Calculated properties

Formula & Space group & System & Method & Result \\
\hline
Hf3S2SeTe3 & P31m & - & sX-LDA & calculated VBM–CBM gap 0.00 eV \\
(110)-oriented Y$_{5}$PtAu$_{4}$ surface & P4/mmm & 10.0 Å film & MACE-MPA-0 (machine-learned potential) & surface energy 0.83 J/m² \\